Calculated properties

crystal	symmetry	case	experiment	theory	remark	result
ordered Ba₀.₅Sr₀.₅Te	R3m	-	-	PET-MAD-S 1.6 (machine-learned potential)	-	Hill-averaged shear modulus GH 17.35 GPa; VRH Young's modulus 44.16 GPa; C11 49.99 GPa; C12 21.47 GPa; C13 20.98 GPa; C33 66.84 GPa
Sr2Cu2SSeF2	P4mm	-	-	AM05	-	calculated band-gap energy 1.39 eV
In2Al5P3As4	R3m	-	-	LC-ωPBE	-	calculated band-gap energy 5.67 eV
H₃BOF₄	P-1	-	-	HSE06+D3(BJ)	-	minimum optical phonon frequency ω_min at the Γ point (imaginary modes negative) 57.87 cm⁻¹
ordered PtSi₀.₇₅Ge₀.₂₅	Pm	ε_[001] = -3%, uniaxial	-	r2SCAN+rVV10	-	mean atomic volume 15.1 Å3/atom
GaAl₆BN₈	P-4m2	under biaxial strain of +1% in the (001) plane	-	r²SCAN	-	mean atomic volume 10.0 Å3/atom
TiGaAl	P-6m2	cell parameters taken from ScGaAl	-	r²SCAN	-	ab-plane ρ × λ 23.19 10⁻¹⁶ Ω m²; c-axis resistivity scaling figure of merit (ρ0λ) 7.475 10⁻¹⁶ Ω m²
W₂Mo	Cmmm	-	-	EAM (force field)	-	mean atomic volume 15.9 Å3/atom
Mg₂Pb₂SnS₅	R3m	ε_[0001] = +2.4%, uniaxial	-	r2SCAN+rVV10+SOC	doubtful: the gap is so narrow that the bands may be crossed or inverted	calculated Eg (direct) 0.975 eV
MgIn₂S₄ (magnesium thioindate)	I-42m	-	-	PET-OMat-S+D3(BJ) (machine-learned potential)	-	C44 23.77 GPa; ν_VRH 0.286
ordered AlP₀.₄As₀.₆	I-4m2	-	-	vdW-DF2	-	calculated band-gap energy 1.76 eV
Sr₂Ca₂SbBiO	I4mm	ε_[001] = +1%, uniaxial	-	r²SCAN	-	E_strain 0.627 meV/atom; σ_uniaxial (tensile > 0) 0.698 GPa
YAuP₂	I-4m2	cell parameters taken from YNiP₂	-	HSE06	-	calculated band-gap energy 0.00 eV
CaRh₄P₃	P4/mmm	-	-	PBEsol	-	minimum optical phonon frequency ω_min at the Γ point (imaginary modes negative) 94.20 cm⁻¹; phonon contribution to the basal-plane electrical resistivity at 300 K 17.89 μΩ cm; phonon contribution to the c-axis resistivity at 300 K 18.55 μΩ cm; EPC constant λ 0.228; electronic mean free path ℓ at 300 K 13.86 nm
Sn5GeSi4C2	Cm	-	-	PET-OMAD-S (machine-learned potential)	-	transverse wave speed cT in a polycrystalline solid 2.737 km/s; elastic-constant Debye temperature TD 326.7 K
TiCu₅	Cmmm	cell parameters taken from TiPt₅	-	SevenNet-l3i5 (machine-learned potential)	-	minimum optical phonon frequency ω_min at the Γ point (imaginary modes negative) 17.38 cm⁻¹
CaCd5As4	P-3m1	on the lattice of CaMg5As4	-	LDA	-	calculated band-gap energy 0.00 eV
Tl₂AlGaS₄	I-42m	-	-	r2SCAN+SOC	-	heat of formation -0.83 eV per atom
MgSbSe₂I	C2/m	+1.6% strain along [100], no Poisson relaxation	-	PBEsol+D3(BJ)	-	calculated band-gap energy 1.22 eV
zinc-blende boron monoarsenide	-	-	band gap = 1.8 eV (approximate value)	PBEsol	-	calculated band-gap energy 1.09 eV
Cu4Zn3Al	I4/mmm	-	-	r²SCAN	-	density ρ 7.906 g/cm^3; mean nearest-neighbour distance 2.534 Å; a-axis length 4.109 Å; cell length c 11.88 Å; mean distance between the copper site and the 12 closest atoms 2.658 Å
CrMnAl	I4mm	-	-	HISS	-	elastic-constant Debye temperature TD 710.7 K
La2PdCuAl4	Amm2	-	-	HSE06	without LO-TO splitting	top zone-centre optical mode 343 cm⁻¹
KInS₂	R3m	-	-	LDA	doubtful	average electron effective mass 0.21 m0
Y₂Cu₂Zn	Immm	cell parameters taken from Y₂Pt₂Zn	-	r²SCAN	-	mean nearest-neighbour distance 2.701 Å; mean distance between the copper site and the 10 closest atoms 2.905 Å
ZnIn₂Se₄ (zinc indium selenide)	P-42m	-	-	vdW-DF3-opt1	-	average electron effective mass 0.10 m0
KLi₂P	R-3m	-	-	PBEsol	-	C13 0.60 GPa; C33 35.88 GPa; C44 6.89 GPa; ν_VRH 0.205; polycrystalline longitudinal sound velocity 5.377 km/s; transverse wave speed cT in a polycrystalline solid 3.275 km/s
CClN	Pmmn	at 1.5 GPa	-	GW (G0W0@PBE)	-	calculated band-gap energy 8.92 eV
Mn₂CoAl	F-43m	under biaxial strain of +3% in the (110) plane	-	PBEsol	doubtful	maximum atom-resolved spin moment 2.555 μ_B; E_strain 23.65 meV/atom; average in-plane stress (σxx + σyy)/2 (tensile > 0) 10.47 GPa
Fe₃Ge	Pm-3n	-	-	SevenNet-l3i5 (machine-learned potential)	-	heat of formation -0.17 eV per atom
RbHgScF₆	P312	ε_[11-20] = +2.4%, uniaxial	-	r²SCAN	-	static εr 7.5
SiH₃I	Pmn2₁	-	-	LDA	without LO-TO splitting	top zone-centre optical mode 2155 cm⁻¹